the aqueous equilibrium [Ga(H2PO4)(H2O)5]²⁺ ⇌ [Ga(H2PO4)(OH)(H2O)4]⁺ + H⁺, ligand, in any protonation state: phosphate by PBE0-D3(BJ)/SMD//B3LYP-D4 with no outer waters and a literature proton hydration energy (remark: the same calculation in ωB97M-V/SMD missed its lab check; the method's mean absolute error on like measurements is 4.1 log units) → dissociation constant (pKa, 25 °C) 0.5
H⁺ release from aqueous [Fe(C₄H₄O₆)(H₂O)₄]⁺ with elimination of H₂O to form dissolved [Fe(C₄H₃O₆)(H₂O)₃], ligand, in any protonation state: L-tartrate by r2SCAN-D4/SMD//B3LYP-D4 with no outer waters and a literature proton hydration energy (remark: the same calculation in ωB97M-V/SMD missed its lab check; the method's mean absolute error on like measurements is 4.0 log units) → dissociation constant (pKa, 25 °C) -0.5
dissociation step [Zn(C₂H₇O₇P₂)(H₂O)₄]⁺ = [Zn(C₂H₆O₇P₂)(H₂O)₄] + H⁺ (aqueous), ligand, in any protonation state: 1-hydroxyethane-1,1-diphosphonate by PBE0-D3(BJ)/SMD//B3LYP-D4 with no outer waters and a literature proton hydration energy (remark: the same calculation in ωB97M-V/SMD missed its lab check; the method's mean absolute error on like measurements is 4.1 log units) → dissociation constant (pKa, 25 °C) 0.6
the aqueous equilibrium C2H5N4⁺ ⇌ C2H4N4 + H⁺, ligand, in any protonation state: 3-amino-1,2,4-triazole by LC-ωPBE-D3(BJ)/SMD//B3LYP-D4 with no outer waters and a literature proton hydration energy (remark: the same calculation in ωB97M-V/SMD missed its lab check; the method's mean absolute error on like measurements is 3.8 log units) → dissociation constant (pKa, 25 °C) 6.2
the aqueous equilibrium [Mn(NH3)(H2O)6]²⁺ ⇌ [Mn(NH3)(OH)(H2O)4]⁺ + H2O + H⁺ by r2SCAN-D4/SMD//B3LYP-D4 with no outer waters and a literature proton hydration energy (remark: the same calculation in ωB97M-V/SMD missed its lab check; the method's mean absolute error on like measurements is 4.0 log units) → dissociation constant (pKa, 25 °C) 6.5
the aqueous equilibrium [VO2F(OH)]⁻ ⇌ [VO3F]²⁻ + H⁺ by ωB97M-V/SMD//B3LYP-D4 with 12 explicit outer waters plus a DLPNO-CCSD(T) correction found without them (remark: the same calculation in ωB97M-V/SMD missed its lab check; the method's mean absolute error on like measurements is 1.9 log units; a large T1 diagnostic) → dissociation constant (pKa, 25 °C) 7.8
the aqueous equilibrium [FeCl2(H2O)4]⁺ ⇌ [FeCl2(OH)(H2O)2] + H2O + H⁺ by ωB97M-V/SMD//B3LYP-D4 with 12 explicit outer waters (remark: this method missed its lab check; the method's mean absolute error on like measurements is 1.6 log units) → dissociation constant (pKa, 25 °C) 2.9, ΔrG⦵(25 °C) 16.7 kJ/mol
the aqueous equilibrium C4H8NO4⁺ ⇌ C4H7NO4 + H⁺, ligand, in any protonation state: L-aspartate by ωB97M-V/SMD//B3LYP-D4 with 12 explicit outer waters plus a DLPNO-CCSD(T) correction found without them (remark: the method's mean absolute error on like measurements is 1.0 log units) → dissociation constant (pKa, 25 °C) 3.4
reaction [WO₂(C₃H₃O₄)(OH)(H₂O)](aq) ⇌ [WO₂(C₃H₂O₄)(OH)(H₂O)]⁻(aq) + H⁺(aq), ligand, in any protonation state: malonate by DLPNO-CCSD(T)/CBS//B3LYP-D4 plus ωB97M-V/SMD solvation with no outer waters and a literature proton hydration energy (remark: the same calculation in ωB97M-V/SMD missed its lab check; the method's mean absolute error on like measurements is 4.4 log units) → dissociation constant (pKa, 25 °C) -1.0
dissociation of [Si(H₂SiO₄)(OH)₃]⁻ into [SiO(H₂SiO₄)(OH)₂]²⁻ and H⁺ in water, ligand, in any protonation state: silicate by PBE0-D3(BJ)/SMD//B3LYP-D4 with 12 explicit outer waters (remark: the same calculation in ωB97M-V/SMD missed its lab check; the method's mean absolute error on like measurements is 2.2 log units) → dissociation constant (pKa, 25 °C) 11.6
reaction [Ru(C₂H₃N₃)(H₂O)₅]³⁺ ⇌ [Ru(C₂H₃N₃)(OH)(H₂O)₄]²⁺ + H⁺ in aqueous solution, ligand, in any protonation state: 1,2,4-triazole by PBE0-D3(BJ)/SMD//B3LYP-D4 with no outer waters and a literature proton hydration energy (remark: the same calculation in ωB97M-V/SMD missed its lab check; the method's mean absolute error on like measurements is 4.1 log units) → dissociation constant (pKa, 25 °C) -4.8
addition of H₂O to aqueous [Ge(OH)₄] with loss of H⁺ to form [Ge(OH)₅]⁻ by PBE0-D3(BJ)/SMD//B3LYP-D4 with no outer waters and a literature proton hydration energy (remark: the same calculation in ωB97M-V/SMD missed its lab check; the method's mean absolute error on like measurements is 4.1 log units) → dissociation constant (pKa, 25 °C) 13.5
reaction [Sn(OH)₄(H₂O)₂](aq) ⇌ [Sn(OH)₅(H₂O)]⁻(aq) + H⁺(aq) by DLPNO-CCSD(T)/CBS//B3LYP-D4 plus ωB97M-V/SMD solvation with no outer waters and a literature proton hydration energy (remark: the same calculation in ωB97M-V/SMD missed its lab check; the method's mean absolute error on like measurements is 4.4 log units) → dissociation constant (pKa, 25 °C) 6.7
aqueous equilibrium [Cu(C2H5O7P2)(H2O)4]⁻ ⇌ [Cu(C2H5O7P2)(OH)(H2O)2]²⁻ + H2O + H⁺, ligand, in any protonation state: 1-hydroxyethane-1,1-diphosphonate by PBE0-D3(BJ)/SMD//B3LYP-D4 with 12 explicit outer waters (remark: the same calculation in ωB97M-V/SMD missed its lab check; the method's mean absolute error on like measurements is 2.2 log units) → dissociation constant (pKa, 25 °C) 4.8
dissociation of [BF₂(OH)₂]⁻ into [BOF₂(OH)]²⁻ and H⁺ in water by r2SCAN-D4/SMD//B3LYP-D4 with 12 explicit outer waters (remark: the same calculation in ωB97M-V/SMD missed its lab check; the method's mean absolute error on like measurements is 2.6 log units) → dissociation constant (pKa, 25 °C) 14.3
the aqueous equilibrium [Ni(C3H2O4)(H2O)4] ⇌ [Ni(C3H2O4)(OH)(H2O)3]⁻ + H⁺, ligand, in any protonation state: malonate by r2SCAN-D4/SMD//B3LYP-D4 with no outer waters and a literature proton hydration energy (remark: the same calculation in ωB97M-V/SMD missed its lab check; the method's mean absolute error on like measurements is 4.0 log units) → dissociation constant (pKa, 25 °C) 13.7